Computed values

According to DFT (PBEsol), N substituting for O (next to 2 Mg and 4 Zn) in Mg2ZnO3 (space group I4/mmm) (1 in 15) has a lattice constant a of 2.980 Å, a lattice constant c of 12.81 Å, a mean distance from the doped site to its 6 nearest neighbours of 2.081 Å and a change in volume per atom of -0.011 %.

According to DFT (PBEsol), the (101) surface of Ni2B (space group I4/mcm) (6.4 Å film) has a work function of 4.98 eV.

At the DFT (LDA) level, the (11-20) face of PbCdTe2 (space group R-3m) (6.7 Å film) shows a density of states within about 0.2 eV of the Fermi level of 0.266 states/eV per atom.

Experimentally, bulk Na3Sb (α, P63/mmc) has a band gap of 1.1 eV. At the PBE+D3 level, the (0001) face of hexagonal Na3Sb (14.3 Å film) shows a computed smallest direct gap of 0.643 eV.

At the DFT (LDA) level, a Vac_Rb^× center in CsRbPdCl6 (space group F-43m) (36-atom cell) (remark: doubtful) shows a net spin moment of the cell of 0.985 μB.

At the rev-vdW-DF2 level, a Sc_W center in WMoTe4 (space group P-6m2) (under -1.6% of biaxial strain in the (0001) plane, 1 in 4) shows a computed gap between filled and empty levels of 0.000 eV.

According to DFT (r2SCAN), a neutral Br vacancy in KSn2AsBr2 (space group P-6m2) (24-atom cell, from the pure elements) (remark: doubtful: it includes the strain energy of another functional's geometry) has a defect formation energy of 2.30 eV.

According to PET-OMAD-S (machine-learned potential), InGa3As2Sb2 (space group Pm) has an energy of formation of -0.17 eV/atom.

At the PET-OMat-S (machine-learned potential) level, CoAuAl3 (space group P3m1) shows an energy of formation of -0.46 eV/atom.

At the PET-OMat-S (machine-learned potential) level, the (11-20) face of InY2AlN4 (space group P3m1) (7.2 Å film) shows a surface energy of 0.95 J/m2.

According to r²SCAN+D3(BJ), the (110) surface of fluorite CdF2 (space group Fm-3m) (9.5 Å film) has a surface energy of 0.82 J/m2.

At the DFT (PBEsol) level, CdZn2O3 (space group P31m) shows a density of 6.100 g/cm³, a mean distance to the nearest neighbour of 2.000 Å, a lattice constant a of 5.801 Å, a lattice constant c of 5.441 Å and a mean distance from Cd to its 4 nearest neighbours of 2.175 Å.

At the DFT (PBE) level, the (11-20) face of TaSiC2 (space group R3m) (6.4 Å film) (remark: doubtful: it includes the strain energy of another functional's geometry) shows a surface energy of 1.85 J/m2.

At the DFT (LDA) level, a N_O center (next to 1 Ir and 2 Nb) in Ir2NbVO8 (space group Pmmm) (1 in 16) (remark: doubtful: it includes the strain energy of another functional's geometry) shows a substitution energy of 2.57 eV.

According to DFT (PBEsol), the (100) face of FePdNi2 (space group I4/mmm) (3.6 Å film) has a mean distance to the nearest neighbour of 2.429 Å, a distance between the film's outermost nuclei of 2.246 Å and a shortest distance between two atoms of 2.400 Å.

At the DFT (PBEsol) level, the (111) surface of Fe3Ge (space group Pm-3m) (4.1 Å film) shows a net moment of 1.70 μB/atom.